MgSn5O6 (Pm) (at 5 GPa) was studied in r2SCAN+D3(BJ), where its electron effective mass equals 0.49 m₀.